Q: What does PBE give for tetragonal GeSbScTe4 (No. 119)?
A: The a-axis lattice constant is 6.029 angstrom, the unit cell dimension c is 12.01 angstrom, the mass density is 5.704 g/cm^3 and the average nearest-neighbor distance is 2.957 angstrom.

Q: What does MACE-MPA-0 (machine-learned potential) give for monoclinic GeHfIn2O7 (No. 8) (under biaxial strain of -3% in the (001) plane)?
A: The atomic volume is 14.2 Å³ per atom.

Q: What does PBEsol give for a nanosheet of B2NP (uniaxial strain of +1.6% parallel to the shortest primitive vector, no Poisson relaxation)?
A: The E_vac − E_VBM is 5.14 eV.

Task: estimate the r2SCAN result for tetragonal AsOSbZn (No. 129).
Answer: density of states N(E) averaged over approximately EF ± 0.2 eV 0.100 states/eV per atom

Task: estimate the PBEsol result for Ga2Se3 (P6122) (at 1.5 GPa) (remark: doubtful).
Answer: electron effective mass 0.12 mₑ

Task: estimate the LDA result for hexagonal CrSe (No. 194) (remark: not the ground state).
Answer: net spin moment 1.56 μB per atom

Task: estimate the PBE result for WC-type NbN (P-6m2) (-2.4% biaxial strain in the (10-10) plane, other dimensions held).
Answer: density of states N(E) averaged over approximately EF ± 0.2 eV 0.120 states/eV per atom, strain energy 33.97 meV/atom and direction-averaged in-plane stress σip (positive for tension) -21.58 GPa

Q: What does r2SCAN give for orthorhombic ordered Ge0.25Si0.75O2 (No. 42) (at a pressure of 3 GPa)?
A: The electron effective mass is 0.63 mₑ.

Task: estimate the PET-OMAD-S (machine-learned potential) result for tetragonal HgPbSeTe (No. 123) (at a pressure of 2 GPa).
Answer: atomic volume 27.2 Å³ per atom

Task: estimate the PBEsol result for YInAlSb3 (I4mm).
Answer: atomic volume 26.6 Å³ per atom

Q: What does PBEsol give for B2 AlCo (at a pressure of 9 GPa)?
A: The calculated band gap is 0.00 eV.
In the lab, AlCo (Pm-3m) at ambient pressure shows a band gap of 0 eV (metallic, no gap).

Task: estimate the PBEsol result for a sheet of SnO (remark: without LO-TO splitting).
Answer: maximum zone-center phonon frequency (no LO-TO splitting) 525 1/cm